DFT results

Calculations on ordered HgS0.5Se0.5 [P3m1, no. 156] with MACE-MPA-0 (machine-learned potential) (remark: without LO-TO splitting) yield a highest phonon wavenumber at q = 0 (without LO–TO splitting) of 219 cm^-1.
Calculations on β-quartz germanium dioxide with DFT-r2SCAN yield a density ρ of 3.527 g/cm³, an avg. NN distance rNN of 1.731 Å, a lattice constant a of 5.373 Å, a cell length c of 5.910 Å and an average distance from the Ge site to its 4 nearest neighbors of 1.731 Å. Experimentally, GeO2 (amorphous) has a density of 3.655 g/cm³ (initial bulk density of shock-wave sample).
Calculations on PdAu [R-3m] with DFT-PBEsol yield a DOS near EF (about ±0.2 eV) of 0.648 states/eV per atom and a Fermi velocity averaged over the Fermi surface of 5.171 10⁵ m/s.
Calculations on SiH [P-3m1] with r²SCAN+rVV10 yield a stiffness matrix element C33 of 13.68 GPa, a stiffness matrix element C44 of 10.01 GPa and a polycrystalline Poisson's ratio ν (Hill average) of 0.186.